Calculated properties

Si vacancy (V_Si) near the interface of SiO<sub>2</sub> with the polar basal faces of 4H-SiC, 6.4 Å into the 4H-SiC from interface 2, the C face, (000-1), of 4H-SiC against SiO2, at a site bonded to 4 C / TASK (remark: one site in one model; the defect moves or rebonds away from this site; a broken-symmetry spin state; the same calculation in HSE06 missed its lab check) / effective correlation energy U_eff at charge state +1: 0.89 eV / effective correlation energy U_eff at charge state 0: -1.08 eV / effective correlation energy U_eff at charge state -1: 1.13 eV
interstitial O in amorphous InGaZnO4 (cooled at 270 K/ps), at a site where it rests at charge 0 as a peroxide ion, with O bonded to Ga at 1.98 Å, Ga at 2.12 Å, and O bonded to In at 2.09 Å, In at 2.22 Å / r²SCAN (remark: a learned potential made the glass; not checked against measurements, and a related check on crystals missed; a single hole may be bound too weakly; one site in one model; a lower form of another sort isn't counted; the holes would rather be in the valence band) / U_eff: -0.58 eV